{"formula": "adsorbed AlH3(N(CH3)3) on Mo(110) bearing 10.7 preadsorbed O per nm²", "case": "1.12 nm² cell", "xc": "rev-vdW-DF2", "remark": "the layer rearranges into a higher form than its reference, and a lower one may exist; an adsorbed state may be short-lived; it may split as it lands; the layer has a lower arrangement that the search missed", "shortest Al–Mo bond length between adsorbate and surface [Å]": 2.50, "shortest H–Mo bond length between adsorbate and surface [Å]": 1.86, "r(Al–N) within the adsorbate [Å]": 1.97, "longest C-N bond length in the adsorbate [Å]": 1.50, "longest Al-H bond length in the adsorbate [Å]": 1.88}